CsRb$_{5}$Au$_{2}$Br$_{4}$ [C2/m], (001) biaxial strain, ε = -1.5%; r²SCAN; total energy per atom referenced to zero strain: 0.924 meV/atom; mean biaxial stress (tension positive): -0.232 GPa
HgTe [F$\bar{4}$3m], [111] axis strained uniaxially by +2%; PET-OMAD-S+D3(BJ) (machine-learned potential); total energy per atom referenced to zero strain: 1.927 meV/atom; uniaxial stress (tension positive): 0.944 GPa
YPd [Cmcm], +1.2% uniaxial strain along [010]; MACE-MPA-0 (machine-learned potential); total energy per atom referenced to zero strain: 0.729 meV/atom; uniaxial stress (tension positive): 0.848 GPa
NiZrO$_{3}$ [R$\bar{3}$], +1.5% equibiaxial strain in (10$\bar{1}$0), other strain components zero; MACE-MPA-0 (machine-learned potential); total energy per atom referenced to zero strain: 5.179 meV/atom; mean biaxial stress (tension positive): 4.478 GPa
L12 CoPt$_{3}$, shear strain of +3.6% between the [110] and [001] directions; PET-OMat-S (machine-learned potential); total energy per atom referenced to zero strain: 6.047 meV/atom; τ: 3.678 GPa
PdCo$_{8}$ [I4/mmm], +3% equibiaxial strain in (001), other strain components zero; MEAM (force field); total energy per atom referenced to zero strain: 30.80 meV/atom; mean biaxial stress (tension positive): 13.12 GPa
BaSb$_{2}$Al$_{2}$O$_{7}$ [R32], [11$\bar{2}$0] axis strained uniaxially by +2.4%; PET-OMat-S (machine-learned potential); total energy per atom referenced to zero strain: 2.909 meV/atom; uniaxial stress (tension positive): 2.192 GPa
KGeO$_{6}$I [P312], [1$\bar{1}$00] axis strained uniaxially by +1.2%; GGA-PBEsol; total energy per atom referenced to zero strain: 0.949 meV/atom; uniaxial stress (tension positive): 1.718 GPa
Al3GaO4 [P1], +1.2% uniaxial strain along [001]; GGA-PBEsol; total energy per atom referenced to zero strain: 0.841 meV/atom; uniaxial stress (tension positive): 1.505 GPa
In3Ga2P3Sb2 [R3m], +3% uniaxial strain along [1-100], other dimensions held; HSE; total energy per atom referenced to zero strain: 6.583 meV/atom; uniaxial stress (tension positive): 2.574 GPa
4H-SiC [P6$_{3}$mc], (10$\bar{1}$0) biaxial strain, ε = +0.5%; r²SCAN; total energy per atom referenced to zero strain: 0.890 meV/atom; mean biaxial stress (tension positive): 2.843 GPa
Ga$_{3}$Al$_{2}$BAs$_{6}$ [P3m1], (0001) biaxial strain, ε = +1.6%; MS2; total energy per atom referenced to zero strain: 5.735 meV/atom; mean biaxial stress (tension positive): 2.658 GPa